DFT results

- tetragonal Cu4GaSn3Sr2 (P-4m2), neutral Sn vacancy (4-fold site), 30-atom supercell, referenced to the pure elements: PET-MAD-S 1.6 (machine-learned potential) ΔEf 1.78 eV
- trigonal Au3In5Sn (P3m1), neutral Au on the In site (site 1 of 5), 36 atoms per supercell: r²SCAN electronic DOS in a window of about ±0.4 eV centered on the Fermi energy 0.338 states/eV per atom